First-principles data

With DFT-PBEsol, we obtain for the (100) surface of TiVO4 (I-4m2) (7.5 Å film) a work function of 4.66 eV. Calculations on a sheet of NbMoS4 (C2/m) (1 layer) with PBE+D3(BJ) yield a work function of 5.98 eV. Calculations on the (010) surface of MnP-type PdGe (Pnma) (5.4 Å film) with DFT-PBE yield a work function of 4.38 eV. Calculations on the (100) BCaGeP surface (P4/nmm, #129) (slab thickness = 6.0 Å) with DFT-PBEsol yield a work function of 4.10 eV. Calculations on the (100) surface of AgCuPdSn (Pmn21) (9.0 Å film) with DFT-PBEsol yield a work function of 4.65 eV. With DFT-PBEsol, we obtain for the (010) NiPtSi$_{2}$ surface (Pmc2$_{1}$, #26) (slab thickness = 5.9 Å) a work function of 4.83 eV. Calculations on the (110) surface of W (Im-3m) (9.0 Å film) with DFT-PBEsol yield a work function of 4.96 eV. Experimentally, it has a work function of 5.3 eV (bcc, single crystal, (110) face, thermionic emission). Calculations on the (001) MoSi$_{6}$W$_{2}$ surface (C222, #21) (slab thickness = 19.9 Å) with DFT-PBE yield a work function of 4.28 eV. With DFT-PBE, we obtain for the (110) surface of B19 MoIr (Pmma) (4.7 Å film) a work function of 4.44 eV. Calculations on a sheet of ordered SnSTe$_{0.5}$Se$_{0.5}$ with DFT-PBE (remark: doubtful) yield a work function of 4.84 eV. Calculations on the (11-20) Al$_{3}$Ni surface (R-3m, #166) (slab thickness = 4.3 Å) with r²SCAN+rVV10 yield a work function of 4.50 eV. With DFT (LDA), we obtain for the (110) surface of fluorite-type ScH2 (Fm-3m) (5.0 Å film) a work function of 2.71 eV.